DFT results

Calculations on Hf3SiC (Cmcm) with DFT (r2SCAN) yield a mass per unit volume of 11.65 g/cc, a decomposition energy ΔE_d (compound minus competing phases) of 40 meV/atom, a cohesive energy of the solid of 7.14 eV atom⁻¹ and a N(E_F) of 0.47 per eV per atom.
With Boltzmann equation in r²SCAN+U, with W's mass set to 55, we obtain for manganese tungstate (P2/c) (temperature: 300, mass of: W, mass: 55.0) (remark: without scattering by spins) an average lattice thermal conductivity at room temperature (BTE, r2SCAN+U) with the atomic mass of one element changed of 6.26 W/mK, a lattice thermal conductivity along the most conductive direction at room temperature from the Boltzmann transport equation (r2SCAN+U, atomic mass of one element changed) of 9.08 W/mK, a lowest directional κ_L at room temperature (r2SCAN+U, phonon BTE, one element's mass altered) of 4.03 W/mK, a lattice thermal conductivity anisotropy ratio κ_max/κ_min at room temperature (BTE, r2SCAN+U, one element's mass changed) of 2.25, a directionally averaged lattice thermal conductivity of the isotopically pure crystal at room temperature from the Boltzmann transport equation using r²SCAN+U, with an altered atomic mass for one element of 6.27 W/mK and a κ_L along a at room temperature (r2SCAN+U BTE, one element's mass changed) of 5.70 W/mK.
With DFT (r2SCAN), we obtain for FePt5 (Cmmm) a ΔE_f of -0.23 eV atom⁻¹.
With DFT (r2SCAN), we obtain for Sr4RhPd (C2/c) a charge-current spin polarization P_j (majority spin positive) of 0.00 %, a smallest principal value of the plasma frequency tensor of 1.78 eV, an intraband plasma frequency maximised over crystal directions of 3.06 eV, a ρλ product of 38.7 10⁻¹⁶ Ω m², a best-axis resistivity scaling figure of merit ρ_0 × λ of 23.6 10⁻¹⁶ Ω m² and a ρ_0λ along the worst transport axis of 63.5 10⁻¹⁶ Ω m².
With r²SCAN+rVV10, we obtain for a (010)-oriented BiRhTe surface (Pca21) a surface energy of 0.89 J/m².
With DFT (r2SCAN), we obtain for Sr2GaNbO6 (I4/m) a net magnetization of 0.00 Bohr magnetons per atom.
Calculations on stannite-type copper zinc silicon sulfide with DFT (r2SCAN) yield a lattice contribution to the thermal conductivity along a at room temperature (Boltzmann transport, r2SCAN functional) of 8.04 W/mK, a κ_lat,b (300 K, BTE, r2SCAN) of 8.04 W/mK, a lattice thermal conductivity along [001] at room temperature obtained by solving the BTE with r2SCAN force constants of 7.02 W/mK, a phonon MFP at 50% of cumulative κ_L at room temperature from the Boltzmann transport equation with r2SCAN of 180.6 nm, a directionally averaged lattice thermal conductivity κ_l at room temperature for a monoisotopic composition (Peierls–Boltzmann equation, r2SCAN) of 7.78 W/mK and a four-phonon (4ph) share of scattering among the phonons responsible for heat transport at room temperature from the Peierls–Boltzmann equation in r2SCAN of 13.0 %.
Calculations on BPSi2 (I-42d) with DFT (r2SCAN) yield a bulk modulus K of 126 GPa.
Calculations on CaGd2O4 (Pnma) with hybrid DFT (HSE06) yield a computed band-gap energy of 5.00 eV.
With r²SCAN+U, we obtain for AlBiMnO5 (Pbam) (remark: without scattering by spins) a lattice thermal conductivity along the a axis at room temperature from the Boltzmann transport equation with r2SCAN+U of 4.95 W/mK, a lattice contribution to the thermal conductivity along b at room temperature (Peierls–Boltzmann equation, r2SCAN with a Hubbard U correction) of 4.80 W/mK, a κ_ph ∥ c (300 K, BTE, r2SCAN with Hubbard U) of 4.68 W/mK, a phonon thermal conductivity κ_ph in the direction where it is highest, from the Boltzmann equation with r2SCAN+U at room temperature of 4.95 W/mK and a r2SCAN+U BTE mean phonon thermal conductivity at room temperature neglecting phonon-isotope scattering of 4.83 W/mK.
With r²SCAN+rVV10, we obtain for a (110)-oriented As2HgSn surface (I-42d) a surface energy of 0.59 J/m².
With r²SCAN+rVV10, we obtain for Se4Sn3Sr (Pm) an elastic shear modulus of 20 GPa and a modulus of elasticity in tension of 49 GPa.